Pt adatom at a close-packed Ta(110) step by r2SCAN+rVV10 (remark: this method missed its lab check on barriers; the program warned about an electronic state; the slab's magnetism may be an artefact) => activation energy for adatom hopping on the upper terrace 0.697 eV, E_hop for descent over the step (from the upper edge) 1.194 eV, ESB for a descending hop (descent transition state relative to terrace transition state) 0.642 eV, descent saddle-point energy for the exchange mechanism, relative to the upper-edge adsorption site 0.897 eV, Ehrlich–Schwöbel barrier via atomic exchange (saddle-point energy at the step minus that on the terrace) 0.344 eV
a single Ir adatom at a close-packed step of V(110) by RPBE (remark: the same calculation in r2SCAN+rVV10 missed its lab check on barriers; the program warned about an electronic state) => activation energy for adatom hopping on the upper terrace 0.439 eV, ESB for a descending hop (descent transition state relative to terrace transition state) 1.383 eV, Ehrlich–Schwöbel barrier via atomic exchange (saddle-point energy at the step minus that on the terrace) 0.118 eV
a single Co adatom at an A step (with a square microfacet) of Pt(111) by r2SCAN+rVV10 (remark: this method missed its lab check on barriers; the slab's magnetism may be an artefact) => activation energy for adatom hopping on the upper terrace 0.175 eV, hopping activation energy along the base of the step 0.681 eV, E_hop for descent over the step (from the upper edge) 0.425 eV, ESB for a descending hop (descent transition state relative to terrace transition state) 0.188 eV, descent saddle-point energy for the exchange mechanism, relative to the upper-edge adsorption site 0.384 eV, Ehrlich–Schwöbel barrier via atomic exchange (saddle-point energy at the step minus that on the terrace) 0.147 eV
single Al adatom at a triangular-microfacet step edge (B step) on the (111) face of Rh by r2SCAN+rVV10 (remark: this method missed its lab check on barriers; the slab's magnetism may be an artefact) => activation energy for adatom hopping on the upper terrace 0.210 eV, hopping activation energy along the base of the step 0.287 eV, E_hop for descent over the step (from the upper edge) 0.589 eV, ESB for a descending hop (descent transition state relative to terrace transition state) 0.471 eV, descent saddle-point energy for the exchange mechanism, relative to the upper-edge adsorption site 0.331 eV, Ehrlich–Schwöbel barrier via atomic exchange (saddle-point energy at the step minus that on the terrace) 0.212 eV
Co adatom at a close-packed Au(100) step by r2SCAN+rVV10 (remark: this method missed its lab check on barriers) => activation energy for adatom hopping on the upper terrace 0.914 eV, hopping activation energy along the base of the step 0.579 eV, E_hop for descent over the step (from the upper edge) 1.122 eV, ESB for a descending hop (descent transition state relative to terrace transition state) 0.207 eV, descent saddle-point energy for the exchange mechanism, relative to the upper-edge adsorption site 0.332 eV, Ehrlich–Schwöbel barrier via atomic exchange (saddle-point energy at the step minus that on the terrace) -0.583 eV
single Zn adatom at a triangular-microfacet step edge (B step) on the (0001) face of Ru by GGA-PBEsol (remark: the same calculation in r2SCAN+rVV10 missed its lab check on barriers) => activation energy for adatom hopping on the upper terrace 0.105 eV, hopping activation energy along the base of the step 0.390 eV, E_hop for descent over the step (from the upper edge) 0.465 eV, ESB for a descending hop (descent transition state relative to terrace transition state) 0.455 eV
isolated Fe adatom at the A-type step (square microfacet) of Ir(111) by r2SCAN+rVV10 (remark: this method missed its lab check on barriers) => activation energy for adatom hopping on the upper terrace 0.252 eV, hopping activation energy along the base of the step 0.781 eV, E_hop for descent over the step (from the upper edge) 0.459 eV, ESB for a descending hop (descent transition state relative to terrace transition state) 0.253 eV, descent saddle-point energy for the exchange mechanism, relative to the upper-edge adsorption site 0.857 eV, Ehrlich–Schwöbel barrier via atomic exchange (saddle-point energy at the step minus that on the terrace) 0.651 eV
single Fe adatom at a triangular-microfacet step edge (B step) on the (111) face of Cu by GGA-PBEsol (remark: the same calculation in r2SCAN+rVV10 missed its lab check on barriers) => activation energy for adatom hopping on the upper terrace 0.041 eV, hopping activation energy along the base of the step 0.406 eV, E_hop for descent over the step (from the upper edge) 0.720 eV, ESB for a descending hop (descent transition state relative to terrace transition state) 0.678 eV, descent saddle-point energy for the exchange mechanism, relative to the upper-edge adsorption site 0.091 eV, Ehrlich–Schwöbel barrier via atomic exchange (saddle-point energy at the step minus that on the terrace) 0.049 eV
single Mn adatom at a triangular-microfacet step edge (B step) on the (0001) face of Re by RPBE (remark: the same calculation in r2SCAN+rVV10 missed its lab check on barriers) => activation energy for adatom hopping on the upper terrace 0.086 eV, hopping activation energy along the base of the step 0.187 eV, E_hop for descent over the step (from the upper edge) 0.357 eV, ESB for a descending hop (descent transition state relative to terrace transition state) 0.457 eV